Computed values

## PdNiP in P4/nmm, (100) surface, 10.7 Å film
PBEsol results
workfunction: 5.16 eV